Simulation summary

The reaction Ga(CH3)3(g) → Ga(CH3)2* + CH3* (dissociative adsorption) at the two atoms of the upper terrace's last dimer (bare Si and bare Si) on otherwise hydrogen-terminated Si(001) 2x1 surface with rebonded SB-type steps (in-plane supercell area 4.73 nm²) was studied in r²SCAN+rVV10 (remark: not checked against measurements; a bare dimer is flat rather than buckled in some state), where its adsorption energy before reaction (negative if bound) equals -0.72 eV and its energy of the product relative to the separated reactants equals -2.76 eV.
The etch step (*O)3Si(CH3) + O(g) → (*O)3Si(CH2•) + OH(g) (O• taking H) on hydroxylated α-cristobalite SiO$_2$(101) with 4.9 single silanols per nm² (1.63 nm² slab cell) was studied in r²SCAN+rVV10 (remark: not checked against measurements), where its adsorption energy before reaction (negative if bound) equals -0.27 eV, its overall reaction energy, separated reactants to separated products equals -0.15 eV, its reaction energy from the separated reactants to the adsorbed products, before desorption equals -0.69 eV and its desorption energy (E$_{des}$) of the gas-phase product equals 0.53 eV.